Calculations on MgZr3O (Pm-3m) with LDA yield a min. optical phonon freq. at Γ (imag. as negative) of 91.88 cm-1.

Calculations on monoclinic Li$_{2}$Ga$_{2}$SSe$_{3}$ (C2) with SevenNet-0 (machine-learned potential) yield a min. optical phonon freq. at Γ (imag. as negative) of 72.99 cm-1.